Compound & Space group & System & Functional & Remark & Result \\
\hline
one adsorbed H atom on an Ag(110) substrate & - & - & r2SCAN+rVV10 & not checked against measurements & adsorption energy relative to the free atom (negative = bound) -2.163 eV \\
[Mn(CH2N5)2(H2O)4] species in an aqueous medium & - & octahedral, sextet, ligand bound by 2 ring N; ligand, in any protonation state: 5-aminotetrazolate & B3LYP-D4/C-PCM with 12 explicit outer waters & - & mean manganese–ring nitrogen bond length 2.208 Å; d_avg(Mn–OH₂) 2.273 Å; no. of H-bonds donated to outer H₂O 6; number of H-bonds accepted by the solute from the outer waters 7 \\
reaction ScCp2Cl* → ScCpCl* + (Cp)* on Al/Sc-terminated Al3Sc(111) precovered with 3.4 CH3CH(CH2)CH3 per nm² & - & A = 2.03 nm² & r2SCAN+rVV10//rev-vdW-DF2 & the same calculation in rev-vdW-DF2 missed its lab check on clean surfaces' barriers; DFT didn't follow the whole path & reaction barrier measured from the adsorbed reactant 2.59 eV; saddle-point energy with respect to the gaseous reactant 2.01 eV \\
reaction Cu(P(CH3)3)Cp(g) + 23/2 O3(g) → Cu(s) + P(CH3)3(g) + 4 CO2(g) + CO(g) + 23/2 O2(g) + 5/2 H2O(g) & - & - & CCSD(T) with measured sublimation enthalpies & - & heat of reaction at 298 K (ΔH) -42.73 eV \\
hexagonal GaN & - & complex of nitrogen-site arsenic and gallium-site boron, charge +1, Cs symmetry, local vibrational mode: the 3rd highest of 7, mostly of atoms other than the defect's B, in a phonon gap & RPBE at r2SCAN's lattice & its lab check passed, but had no case like this & harmonic vibrational wavenumber 504 1/cm \\
amorphous InGaZnO4 quenched at 270 K/ps & - & O atom (bonded to 2 In and 1 Ga; 3.76 Å from the defect) at an O vacancy with one H 2.7 Å away (charge -1; as H on metal; the missing O was bonded to 1 In, 1 Ga and 1 Zn; the metals nearest to the vacant site are In at 1.3 Å, Ga at 1.6 Å, Zn at 2.7 Å, In at 3.1 Å and Ga at 3.4 Å) & r²SCAN & such values missed their lab check; a learned potential made the glass; metals trap two of the electrons, and in HSE06 such forms are almost never as stable as charge +1 & ¹⁷O quadrupolar coupling constant C_Q 4.72 MHz; EFG tensor asymmetry 0.58 \\
bare TiN (100) substrate & - & surface Ti atom (bonded to 5 N, and to N of the adsorbate; 0.1 Å below the adsorbate-free surface's top heavy atom; one of 2 alike) beside the adsorbed product of the step SiH2(NEt2)2 → SiH2(NEt2)* + NEt2*, surface concentration Γ = 0.86 nm⁻² & PBEsol ΔSCF on r2SCAN+rVV10 geometries & its lab check passed, but had no case like this; the program warned about the relaxation's electronic state; the product may have lower forms & binding energy offset of the titanium 2p3/2 photoemission peak from the substrate's own peak 0.03 eV \\
Ru & P63/mmc, No. 194 & Ti-H pair (Ti on Ru's site and interstitial H), 96-site cell, d_pair = 3.29 Å, 3 host neighbors in common, CN(H–Ru) = 6 & r²SCAN & - & excess relaxation volume of the pair over the two separated defects combined -0.1 Å^3; largest shift in position of any host atom 0.05 Å; net Bader charge of titanium 1.43 e; d_min(Ti-Ru) 2.66 Å; displacement of Ti from the ideal lattice site 0.00 Å; net Bader charge of hydrogen -0.20 e \\
amorphous In-Ga-Zn oxide (In:Ga:Zn = 10:1:1) & - & In atom (bonded to 5 O; 3.86 Å from the defect) at an O vacancy (charge 0; the missing O was bonded to 4 In; nearest metals In at 1.4 Å, In at 2.1 Å, In at 2.2 Å, In at 2.5 Å and In at 3.8 Å) & LAK on r2SCAN geometries & such values missed their lab check, which had only other elements; a learned potential made the glass; it may ionize in a larger cell; the sign means little, as η is near 1 & ¹¹⁵In NMR quadrupolar coupling parameter C_Q 248 MHz \\
reaction of TaH(CH3O)4 with H2 to form TaH2(CH3O)3 and CH3OH in the gas phase & - & - & transition-state theory with Eckart tunneling on r2SCAN-D4//ωB97X-D3(BJ) & the same calculation in ωB97M-V missed its lab check on rates & log₁₀[k∞(100 °C)/(cm³ molec⁻¹ s⁻¹)] -28.7; log₁₀[k∞(200 °C)/(cm³ molec⁻¹ s⁻¹)] -25.2; log₁₀[k∞(300 °C)/(cm³ molec⁻¹ s⁻¹)] -22.9; log₁₀[k∞(400 °C)/(cm³ molec⁻¹ s⁻¹)] -21.3 \\
bare Al(111) & - & surface Al atom (bonded to 7 Al, and to N of the adsorbate; 0.3 Å above the adsorbate-free surface's top heavy atom) beside intact adsorbed N2H4, coverage 0.91 per nm² & r2SCAN+rVV10 & - & lower end of the Al–Al bond-length range 2.83 Å; Al-Al bond length (max) 3.02 Å; Al–N bond length to the adsorbate 2.09 Å \\
the gas-phase reaction InH2(CF3) → InH + CHF3 & - & - & PBE0-D3(BJ) & not checked against measurements & single-step entropy of activation, ΔS‡, at 298 K and 1 bar 11 J/(mol K) \\
wurtzite AlN & - & complex of nitrogen-site oxygen and aluminum-site titanium, lowest-energy structure taken separately for each charge & r²SCAN & not checked against measurements & (0/+) thermodynamic transition level above the valence band edge 3.51 eV; rate of change with pressure of ET − EV for the (+1/0) level 10 meV/GPa; d[EC − ε(+1/0)]/dP 32 meV/GPa \\
Si2H6 adsorbate on a bare m-HfO2(001) slab & - & molecular adsorbate, areal density 0.95 nm⁻² & r2SCAN+rVV10 & not checked against measurements; the surface is metastable, as it has a lower form; at best metastable, as a reacted form is lower in r2SCAN+rVV10; a bond of the surface opens & adsorbate binding energy Eb (more negative = stronger binding) -1.70 eV \\
amorphous SiO2 with a surface OH density of 4.1 nm⁻² & - & band of the symmetric C-H stretch of CH3 bonded to Si (2 modes per cell) at the reacting site after the step O-H* + SiMe3(OMe) → O-SiMe2(OMe)* + CH4, simulation cell of 1.5 nm² & rev-vdW-DF2 & one small patch, and a learned potential made the glass; the product may have lower forms & bond length averaged over the stretching bonds 1.102 Å \\
Mo & Im-3m, No. 229 & Mn-H pair (Mn on Mo's site and interstitial H), 108-site cell, d_pair = 2.80 Å, 2 host neighbors in common, CN(H–Mo) = 4 & r²SCAN & - & d_min(H-Mo) 1.82 Å \\
a-In-Ga-O (cation ratio In:Ga = 1:1) & - & O atom (bonded to 2 In and 1 Ga; 2.58 Å from the defect) at an O vacancy holding one H (charge -1; as H on metal; the missing O was bonded to 2 In and 1 Ga; nearest metals Ga at 1.5 Å, In at 1.8 Å, In at 2.3 Å, Ga at 3.0 Å and Ga at 3.3 Å) & HSE06 on r2SCAN geometries & such values missed their lab check; a learned potential made the glass; it may ionize in a larger cell; metals trap two of the electrons, and in HSE06 such forms are almost never as stable as charge +1; the sign means little, as η is near 1 & ¹⁷O quadrupolar coupling constant C_Q -6.31 MHz \\
reaction Cu(hfac)* → Cu(CF3C(O)CC(CF3)O)* + H* on Al/Cu-terminated η2-CuAl(001) (axes b < c < a) & - & hfac: hexafluoroacetylacetonate & r2SCAN+rVV10//rev-vdW-DF2 & the same calculation in rev-vdW-DF2 missed its lab check; the barrier may be too low, as DFT didn't follow the whole path; a much lower path may exist & reaction barrier measured from the adsorbed reactant 1.88 eV \\
hydroxylated α-Al2O3(1-102), with 4.1 terminal OH and 4.1 bridging OH per nm² & - & surface Al atom (bonded to 6 O; 1.7 Å below the adsorbate-free surface's top heavy atom) beside reacted HCl (split into Cl (on Al) and H (on O)), coverage 0.82 per nm² & r2SCAN+rVV10 & other products may be lower & min. Al-O bond distance 1.78 Å; length of the longest aluminum–oxygen bond 1.99 Å \\
Na2Si2O5 glass & - & one Ar atom & transition-state theory on PBE0-D3(BJ) on r2SCAN+rVV10 geometries & not checked against measurements; a learned potential made the glass; uncertain by an order of magnitude or more; a real film may be far more permeable & log10 of the permeability coefficient in mol/(m·s·Pa) at infinite dilution and 25 °C, median over 5 simulation cells -42.5; log10 of the permeability coefficient in mol/(m·s·Pa) at infinite dilution and 200 °C, median over 5 simulation cells -31.9; log10 of the permeability coefficient in mol/(m·s·Pa) at infinite dilution and 400 °C, median over 5 simulation cells -26.6 \\
Al(N(CH3)2)Cl* decomposition to Al(N(CH3)2)* + Cl* on the aluminum-terminated (10-11) surface of Ni2Al3 & - & - & harmonic transition-state theory on optB88-vdW//rev-vdW-DF2 & the same calculation in rev-vdW-DF2 missed its lab check on barriers & log10(kf/s⁻¹) at 200 °C 7.8; log10(kf/s⁻¹) at 300 °C 8.6; log10(kf/s⁻¹) at 400 °C 9.2; log10(k_rev/s⁻¹) at 300 °C, per site at unit coverages 8.8 \\
gaseous InMe3(C2H4) & - & name: (ethylene)trimethylindium & binary-encounter-Bethe (BEB) theory on G0W0 levels//ωB97X-D3(BJ) & not checked against measurements & σ_ion (total, electron impact, 10 eV) 0.366 Å²; σ_ion (total, electron impact, 12 eV) 1.20 Å²; σ_ion (total, electron impact, 15 eV) 3.39 Å²; σ_ion (total, electron impact, 20 eV) 7.92 Å²; σ_ion (total, electron impact, 30 eV) 14.4 Å²; σ_ion (total, electron impact, 50 eV) 19.5 Å² \\
rutile TiO2 & - & complex of titanium-site magnesium and the oxygen vacancy, charge -1, spin 1/2, about C1 symmetry, nucleus: Ti with 6 O at 1.97 to 2.05 Å, with the most spin & HSE & hardly checked against measurements for such a metal; much of the isotropic part may be the PAW potential's error; the orbital term is left out, and may be large & smallest-magnitude principal value of the ⁴⁷Ti hyperfine tensor 11.5 MHz; ⁴⁷Ti hyperfine matrix eigenvalue with the second-largest absolute value 22.7 MHz; largest-magnitude principal value of the ⁴⁷Ti hyperfine tensor 59.1 MHz; core correction A1c to the isotropic ⁴⁷Ti HFCC 50.4 MHz \\
diamond cubic Si & Fd-3m, No. 227 & complex of substitutional gallium and substitutional tellurium, q = 0, S = 1/2, approximately C_3v symmetry & r2SCAN on HSE06 geometries & the cell is far too small for this state; sensitive to the k-mesh & summed spin population Σρ(Ga) 0.01 electrons; summed spin population Σρ(Si) 0.96 electrons; summed spin population Σρ(Te) 0.02 electrons \\